non-crystalline InGaZnO4, Zn atom (bonded to 4 O; 3.59 Å from the defect) at interstitial H (charge -1; as H on metal; nearest metals Zn at 1.6 Å, Ga at 1.9 Å, Zn at 2.7 Å, Zn at 3.0 Å and Zn at 3.6 Å)
functional: r²SCAN
remark: such values missed their lab check; a learned potential made the glass; usually not the lowest form at this charge
⁶⁷Zn NMR quadrupolar coupling parameter C_Q: 20.6 MHz
asymmetry ηQ of the quadrupole coupling tensor: 0.63

amorphous In-Ga-Zn-O (In:Ga:Zn = 5:1:6), Zn atom (bonded to 4 O; 3.13 Å from the defect) at interstitial H (charge +1; as a hydroxyl; nearest metals Zn at 2.3 Å, Zn at 2.5 Å, In at 2.5 Å, In at 2.7 Å and In at 2.9 Å)
functional: HSE06 on r2SCAN geometries
remark: such values missed their lab check; a learned potential made the glass
⁶⁷Zn NMR quadrupolar coupling parameter C_Q: -18.0 MHz

amorphous InZnO_x (In/Zn = 1/3), Zn atom (bonded to 5 O; 1.97 Å from the defect) at an O vacancy holding one H (charge +1; as H on metal; the missing O was bonded to 1 In and 3 Zn; nearest metals In at 1.9 Å, Zn at 2.0 Å, Zn at 2.0 Å, Zn at 2.3 Å and Zn at 3.4 Å)
functional: LAK on r2SCAN geometries
remark: such values missed their lab check; a learned potential made the glass; includes a lasting rearrangement of the glass
⁶⁷Zn NMR quadrupolar coupling parameter C_Q: 16.5 MHz

amorphous In-Ga-Zn-O (In:Ga:Zn = 1:1:4), Zn atom (bonded to 4 O; 3.64 Å from the defect) at an O vacancy holding one H (charge -1; as H on metal; the missing O was bonded to 1 Ga and 2 Zn; nearest metals Zn at 1.6 Å, Zn at 1.7 Å, Zn at 2.1 Å, Zn at 2.2 Å and Zn at 3.3 Å)
functional: LAK on r2SCAN geometries
remark: such values missed their lab check; a learned potential made the glass; it may ionize in a larger cell; metals trap two of the electrons, and in HSE06 such forms are almost never as stable as charge +1; includes a lasting rearrangement of the glass
⁶⁷Zn NMR quadrupolar coupling parameter C_Q: 20.1 MHz

amorphous In-Ga-Zn-O (In:Ga:Zn = 1:1:2), Zn atom (bonded to 4 O; 3.21 Å from the defect) at interstitial H (charge -1; as H on metal; nearest metals Zn at 1.8 Å, In at 1.9 Å, Zn at 2.9 Å, Ga at 3.0 Å and Zn at 3.2 Å)
functional: HSE06 on r2SCAN geometries
remark: such values missed their lab check; a learned potential made the glass; usually not the lowest form at this charge
⁶⁷Zn NMR quadrupolar coupling parameter C_Q: 29.7 MHz

amorphous InZnO_x (In/Zn = 1/1), Zn atom (with a share of the trapped electrons; neighbours O at 1.93, 1.94 and 2.04 Å; nearest metal In at 2.82 Å; 1.92 Å from the defect) at an O vacancy (charge 0; the missing O was bonded to 3 In and 1 Zn; nearest metals Zn at 1.9 Å, In at 2.1 Å, In at 2.2 Å, In at 2.7 Å and Zn at 3.3 Å)
functional: HSE06 on r2SCAN geometries
remark: such values missed their lab check; a learned potential made the glass; the structure isn't a minimum in HSE06; it may ionize in a larger cell
⁶⁷Zn NMR quadrupolar coupling parameter C_Q: 29.9 MHz
asymmetry ηQ of the quadrupole coupling tensor: 0.42

amorphous In-Ga-Zn-O (In:Ga:Zn = 1:2:1), Zn atom (bonded to 4 O; 3.86 Å from the defect) at an O vacancy holding one H (charge +1; as H on metal; the missing O was bonded to 1 In and 2 Ga; nearest metals Ga at 1.8 Å, In at 1.9 Å, Ga at 2.2 Å, Ga at 3.6 Å and Ga at 3.7 Å)
functional: LAK on r2SCAN geometries
remark: such values missed their lab check; a learned potential made the glass; includes a lasting rearrangement of the glass
⁶⁷Zn NMR quadrupolar coupling parameter C_Q: 37.5 MHz

amorphous In-Ga-Zn-O (In:Ga:Zn = 1:3:6), Zn atom (bonded to 4 O; to 5 O without the defect; 3.17 Å from the defect) at interstitial H (charge -1; as a hydroxyl; nearest metals Ga at 2.4 Å, Zn at 2.5 Å, Zn at 2.6 Å, Zn at 2.7 Å and Ga at 2.9 Å)
functional: r²SCAN
remark: such values missed their lab check; a learned potential made the glass; metals trap two of the electrons, and in HSE06 such forms are almost never as stable as charge +1; includes a lasting rearrangement of the glass; the sign means little, as η is near 1
⁶⁷Zn NMR quadrupolar coupling parameter C_Q: -10.7 MHz
asymmetry ηQ of the quadrupole coupling tensor: 0.93

amorphous In-Ga-Zn-O (In:Ga:Zn = 2:1:2), Zn atom (bonded to 4 O; 3.48 Å from the defect) at an O vacancy (charge +2; the missing O was bonded to 1 In, 1 Ga and 1 Zn; nearest metals Zn at 2.3 Å, Ga at 2.7 Å, In at 3.0 Å, In at 3.1 Å and Ga at 3.4 Å)
functional: r²SCAN
remark: such values missed their lab check; a learned potential made the glass
⁶⁷Zn NMR quadrupolar coupling parameter C_Q: -23.5 MHz
asymmetry ηQ of the quadrupole coupling tensor: 0.21

amorphous In-Ga-Zn-O (In:Ga:Zn = 3:1:2), Zn atom (bonded to 4 O at 1.96 to 2.08 Å), quenched structure 3, no defects
functional: r2SCAN with semicore states
remark: such values missed their lab check; a learned potential made the glass
⁶⁷Zn NMR quadrupolar coupling parameter C_Q: 16.6 MHz

amorphous GaZnO_x (Ga/Zn = 1/5), Zn atom (bonded to 4 O; 3.63 Å from the defect) at an O vacancy holding two H (charge 0; as two H on metals; the missing O was bonded to 2 Ga and 1 Zn; nearest metals Ga at 1.7 Å, Zn at 1.9 Å, Ga at 2.9 Å, Zn at 3.4 Å and Zn at 3.6 Å)
functional: HSE06 on r2SCAN geometries
remark: such values missed their lab check; a learned potential made the glass; includes a lasting rearrangement of the glass
⁶⁷Zn NMR quadrupolar coupling parameter C_Q: 35.8 MHz

amorphous In-Ga-Zn-O (In:Ga:Zn = 3:1:1), Zn atom (bonded to 5 O at 1.92 to 2.17 Å), quenched structure 1, no defects
functional: HSE06 on r2SCAN geometries
remark: such values missed their lab check; a learned potential made the glass
⁶⁷Zn NMR quadrupolar coupling parameter C_Q: 27.7 MHz

amorphous In-Zn oxide (In:Zn = 1:2), Zn atom (bonded to 4 O; 3.88 Å from the defect) at an O vacancy (charge +2; the missing O was bonded to 3 In and 2 Zn; nearest metals Zn at 2.2 Å, In at 2.4 Å, In at 2.4 Å, Zn at 2.4 Å and In at 2.6 Å)
functional: LAK on r2SCAN geometries
remark: such values missed their lab check; a learned potential made the glass
⁶⁷Zn NMR quadrupolar coupling parameter C_Q: 23.3 MHz

amorphous GaZnO_x (Ga/Zn = 1/2), Zn atom (bonded to 4 O; 2.45 Å from the defect) at an O vacancy holding one H (charge +1; as H on metal; the missing O was bonded to 2 Ga and 2 Zn; nearest metals Ga at 1.7 Å, Zn at 2.5 Å, Zn at 2.7 Å, Zn at 3.4 Å and Ga at 3.6 Å)
functional: LAK on r2SCAN geometries
remark: such values missed their lab check; a learned potential made the glass; includes a lasting rearrangement of the glass
⁶⁷Zn NMR quadrupolar coupling parameter C_Q: 23.7 MHz

amorphous In-Ga-Zn-O (In:Ga:Zn = 2:1:1), Zn atom (bonded to 4 O; 3.32 Å from the defect) at interstitial H (charge -1; as H on metal; nearest metals Zn at 1.7 Å, In at 2.0 Å, Ga at 2.7 Å, In at 3.2 Å and In at 3.3 Å)
functional: HSE06 on r2SCAN geometries
remark: such values missed their lab check; a learned potential made the glass; usually not the lowest form at this charge
⁶⁷Zn NMR quadrupolar coupling parameter C_Q: 24.2 MHz

amorphous In-Zn oxide (In:Zn = 1:5), Zn atom (bonded to 4 O; 3.71 Å from the defect) at an O vacancy (charge 0; the missing O was bonded to 4 Zn; nearest metals Zn at 1.7 Å, Zn at 1.9 Å, Zn at 2.1 Å, Zn at 2.8 Å and Zn at 2.9 Å)
functional: r²SCAN
remark: such values missed their lab check; a learned potential made the glass; it may ionize in a larger cell; the sign means little, as η is near 1
⁶⁷Zn NMR quadrupolar coupling parameter C_Q: -10.7 MHz
asymmetry ηQ of the quadrupole coupling tensor: 0.95

amorphous In-Ga-Zn-O (In:Ga:Zn = 5:1:3), Zn atom (bonded to 4 O; 3.92 Å from the defect) at interstitial H (charge -1; as a hydroxyl; nearest metals Zn at 2.4 Å, In at 2.5 Å, In at 2.6 Å, In at 2.9 Å and In at 3.1 Å)
functional: r²SCAN
remark: such values missed their lab check; a learned potential made the glass; it may ionize in a larger cell; metals trap two of the electrons, and in HSE06 such forms are almost never as stable as charge +1; includes a lasting rearrangement of the glass
⁶⁷Zn NMR quadrupolar coupling parameter C_Q: 24.2 MHz
asymmetry ηQ of the quadrupole coupling tensor: 0.41